{"compound": "tetragonal silver copper titanium sulfide AgCu2TiS4", "space_group": "I-42m", "system": "substitutional antimony impurity at the sulfur site, 1 in every 16 substituted", "method": "LDA", "remark": "doubtful: it includes the strain energy of another functional's geometry", "substitution energy [eV]": 1.5}
{"compound": "tetragonal Ru-Rh-Al compound RuRh4Al5", "space_group": "P4/mmm", "system": "(110) face, 6.3 Å slab", "method": "PBEsol", "workfunction [eV]": 4.8}
{"compound": "strontium calcium magnesium phosphide SrCaMgP2", "system": "(110)-oriented film, slab thickness of about 8 Å, indexed in the ordered cell, Ca atoms nearest the surface replaced with Cd", "method": "PBEsol", "E_vac − E_VBM [eV]": 3.9}
{"compound": "ZnTe2V2O10", "space_group": "P-1", "system": "neutral O vacancy (site 1 of 5), 30-atom cell", "method": "PBEsol", "calculated largest energy gap near the Fermi level [eV]": 1.695, "calculated energy gap between occupied and unoccupied states [eV]": 0.000}
{"compound": "rhombohedral copper gallium tin oxide CuGaSn2O6", "space_group": "R3", "method": "PBEsol", "volume [A^3/atom]": 11}
{"compound": "CsRbCaCl4", "system": "(100) film, about 8 Å thick, with Ba for the outermost Ca", "method": "HSE06", "E_vac − E_CBM [eV]": 1.4}
{"compound": "trigonal Ru-Cu-Al compound RuCu2Al6", "space_group": "P-3m1", "system": "(0001) face, 10.2 Å slab", "method": "PBEsol", "workfunction [eV]": 4.1}
{"compound": "tetragonal Ag-Cu-Zn compound AgCu4Zn5", "space_group": "P4/mmm", "system": "(101) face, 11.2 Å slab", "method": "HSE06", "calculated E_gap [eV]": 0.0}
{"compound": "rhombohedral Li-Ba-Bi compound Li4BaBi2", "space_group": "R-3m", "system": "(10-11) face, 12.4 Å slab", "method": "PBEsol", "E_vac − E_CBM [eV]": 2.5}
{"compound": "orthorhombic CdSnSSe", "space_group": "Pmmn", "method": "MACE-MPA-0 (machine-learned potential)", "volume [A^3/atom]": 24}
{"compound": "SnCSi8", "space_group": "Cm", "method": "PBEsol", "max. Γ phonon freq. (computed cell) [cm-1]": 711.2, "mixing energy relative to SnSi4 and CSi4 in the Imm2 structure [meV/atom]": 61.33}
{"compound": "In2Ga3P3S3", "space_group": "Pmm2", "method": "HSE06", "calculated E_gap [eV]": 2.2}
{"compound": "monoclinic BiScSb2Se6", "space_group": "Cm", "method": "rVV10", "bulk modulus B [GPa]": 36}
{"compound": "tetragonal NiCaPN", "space_group": "P4/nmm", "system": "(100) face, 5.4 Å slab", "method": "r²SCAN", "density of states within about 0.2 eV of the Fermi energy [states/eV per atom]": 0.331}
{"compound": "triclinic Pd2Ni6PtFeMn2", "space_group": "P1", "method": "r2SCAN+rVV10", "remark": "doubtful: it includes the strain energy of another functional's geometry", "mixing energy relative to Mn2FePtNi8 and Mn2FePtPd8 in the Cm structure [meV/atom]": 33.44}
{"compound": "tetragonal YSiGeTaO8", "space_group": "I-4m2", "method": "MACE-MPA-0 (machine-learned potential)", "single-crystal elastic constant C44 [GPa]": 52.45, "max. Γ phonon freq. (computed cell) [cm-1]": 859.9, "ν (Hill average)": 0.328, "isotropic aggregate VP [km s⁻¹]": 6.857, "S-wave velocity of the polycrystalline material [km s⁻¹]": 3.473, "θD from elastic constants [K]": 507.4}